a single Au adatom on Ag(111) under 3% of biaxial compression | r²SCAN+rVV10 | distance to the nearest Ag atom (at the easiest hop's saddle) 2.65 Å | height above the clean surface's outermost atom (at the easiest hop's saddle) 2.09 Å | Bader charge (at the easiest hop's saddle) -0.30 e | magnitude of its Hirshfeld spin moment (at the easiest hop's saddle) 0.00 μB